First-principles data

| Crystal | Case | Theory | Internuclear separation of the reacting C–H bond in the first reactant [Å] | C–H Mayer bond order in the first reactant (reacting bond) | net charge on the Ru atom in reactant 1 by Hirshfeld partitioning [e] | Reaction-centre C charge in the first reactant by Hirshfeld partitioning [e] |
|---|---|---|---|---|---|---|
| the gas-phase abstraction Ru(dmbd)(CO)3 + CH3 → Ru(CH3C(CH2)C(CH2)CH2)(CO)3 + CH4 | dmbd: 2,3-dimethylbutadiene | ωB97X-D3(BJ) | 1.10 | 0.96 | 0.29 | -0.11 |